Computed values

| formula | space group | case | functional | remark | result |
|---|---|---|---|---|---|
| S₃Zr₂ | P-31c, no. 163 | neutral point defect v_{Zr} (site 3 of 3), 40-atom host supercell | GFN1-xTB (tight binding) | - | density of states within about 0.4 eV of the Fermi level 1.907 states/eV per atom |
| FePt₁₄Ta | P4/mmm, no. 123 | - | DFT-r2SCAN | - | density of states within about 0.4 eV of the Fermi level 0.928 states/eV per atom; spin polarisation near the Fermi level -2.58 %; largest spin moment on one atom 3.601 μB |
| AlSr₃Zn₃ | P-1, no. 2 | - | r2SCAN+D4 | - | density of states within about 0.4 eV of the Fermi level 0.652 states/eV per atom |
| Ca4Ga2Al | R-3m | neutral Ca vacancy (7-fold site), 28-atom cell | DFT-PBEsol | - | density of states within about 0.4 eV of the Fermi level 0.705 states/eV per atom |
| Os₂Yb | P6₃/mmc, no. 194 | - | HSE12 | - | density of states within about 0.4 eV of the Fermi level 0.745 states/eV per atom |
| NiRuW₂ | P4/mmm, no. 123 | point defect Ir_{Ru}, site fraction 1/8 | r2SCAN+SOC | - | density of states within about 0.4 eV of the Fermi level 0.546 states/eV per atom |
| Ag₇SrZn₅ | C2, no. 5 | point defect Ga_{Zn} (next to 6 Ag and 4 Zn), site fraction 1/10 | vdW-DF | - | density of states within about 0.4 eV of the Fermi level 0.330 states/eV per atom |
| ScZr5N6 | C2/m | O substituting for N (site 1 of 2), 1 in 18 | GAM | - | density of states within about 0.4 eV of the Fermi level 0.324 states/eV per atom |
| ZrPd2Sn | Fm-3m | - | DFT-r2SCAN | - | density of states within about 0.4 eV of the Fermi level 0.427 states/eV per atom |
| CCeCr₂Si₂ | P4/mmm, no. 123 | neutral point defect v_{Cr}, 24-atom host supercell | DFT-PBEsol | - | density of states within about 0.4 eV of the Fermi level 1.052 states/eV per atom |
| La₃Sb | Pm-3m, no. 221 | neutral point defect Nᵢ, 32-atom host supercell | N12 | - | density of states within about 0.4 eV of the Fermi level 1.448 states/eV per atom |
| As₃Ca₄La₂O₂ | I4/mmm, no. 139 | - | HSE12s | - | density of states within about 0.4 eV of the Fermi level 0.207 states/eV per atom |
| MoN₃TaW | P3, no. 143 | point defect Ru_{Mo}, site fraction 1/6 | DFT-PBEsol | - | density of states within about 0.4 eV of the Fermi level 0.485 states/eV per atom |
| Al₆Co₅Fe | Cmmm, no. 65 | - | DFT-HSE06 | - | density of states within about 0.4 eV of the Fermi level 0.142 states/eV per atom |
| ScPd2Zn3 | P6/mmm | - | r2SCAN+SOC | - | density of states within about 0.4 eV of the Fermi level 0.517 states/eV per atom |
| In₇Pt₃ | Im-3m, no. 229 | point defect Li_{In} (4-fold site), site fraction 1/28 | HSE12s | - | density of states within about 0.4 eV of the Fermi level 0.229 states/eV per atom |
| CaCu₆Pd₆ | C2/m, no. 12 | neutral point defect Pd_{Cu} (site 2 of 2), 26-atom host supercell | SG4 | doubtful: the average over energy may be far from the value at the Fermi level itself, and can even change the other way | density of states within about 0.4 eV of the Fermi level 0.545 states/eV per atom |
| HfN₄Ti₃ | C2/m, no. 12 | point defect Mo_{Ti} (site 2 of 3), site fraction 1/18 | r2SCAN+D3(BJ)-ATM | - | density of states within about 0.4 eV of the Fermi level 0.388 states/eV per atom |
| Ca2PtNiN | P4/mmm | Sn substituting for Pt, 1 in 6 | r2SCAN+SOC | - | density of states within about 0.4 eV of the Fermi level 0.461 states/eV per atom |
| Cu₅Mg | F-43m, no. 216 | neutral point defect Mg_{Cu} (6-fold site), 48-atom host supercell | SOGGA | - | density of states within about 0.4 eV of the Fermi level 0.364 states/eV per atom |
| IrLa₄SSe₂ | P2/m, no. 10 | point defect Cl_{Se} (site 2 of 2), site fraction 1/8 | HSEsol | - | density of states within about 0.4 eV of the Fermi level 0.510 states/eV per atom |
| MoV₆W | Amm2, no. 38 | neutral point defect Hᵢ, 32-atom host supercell | DFT-HSE06 | - | density of states within about 0.4 eV of the Fermi level 0.926 states/eV per atom |
| GeSi3C | Cm | neutral C vacancy (next to 1 Ge and 3 Si), 40-atom cell | DFT-r2SCAN | - | density of states within about 0.4 eV of the Fermi level 0.138 states/eV per atom |
| Co₃CuO | Pm-3m, no. 221 | - | LDA+U | - | density of states within about 0.4 eV of the Fermi level 0.584 states/eV per atom; spin polarisation near the Fermi level -78.64 %; largest spin moment on one atom 1.449 μB |
| NbWSe3Te | P3m1 | neutral Se vacancy (site 2 of 6), 48-atom cell | r2SCAN+rVV10 | doubtful: the cells may differ in a second way, such as a distortion that only some of them made, so their differences needn't come from the stated change | density of states within about 0.4 eV of the Fermi level 0.498 states/eV per atom |
| Ge₃Ru₂ | I4/mmm, no. 139 | - | DFT-r2SCAN | - | density of states within about 0.4 eV of the Fermi level 0.446 states/eV per atom; spin polarisation near the Fermi level 17.19 %; largest spin moment on one atom 0.647 μB |
| Ni₃Ta | P6₃/mmc, no. 194 | point defect Nb_{Ta}, site fraction 1/6 | HSEsol | - | density of states within about 0.4 eV of the Fermi level 0.309 states/eV per atom |
| Se₃Y₄Zn | I4/mmm, no. 139 | point defect Cl_{Se} (site 1 of 2), site fraction 1/12 | HISS | - | density of states within about 0.4 eV of the Fermi level 0.319 states/eV per atom |
| IrSn₂ | Fm-3m, no. 225 | point defect Mg_{Sn}, site fraction 1/16 | DFT-r2SCAN | - | density of states within about 0.4 eV of the Fermi level 0.445 states/eV per atom |
| HfAuAl | P31m | neutral Hf vacancy, 27-atom cell | DFT-HSE06 | - | density of states within about 0.4 eV of the Fermi level 0.313 states/eV per atom |
| LaZr2CrN4 | P21/m | O substituting for N (next to 1 Cr), 1 in 16 | DFT-HSE06 | - | density of states within about 0.4 eV of the Fermi level 0.274 states/eV per atom |
| molybdenum diphosphide | Cmc2₁, no. 36 | point defect In_{Mo}, In doping level: 12.5% | DFT-r2SCAN | - | density of states within about 0.4 eV of the Fermi level 0.245 states/eV per atom |